{"compound": "AlB2-type zirconium boride", "system": "sheared by +6.75% between the [11-20] and [1-100] axes", "method": "DFT-LDA", "lowest optical phonon at the zone centre (negative if imaginary) [cm⁻¹]": 438.7}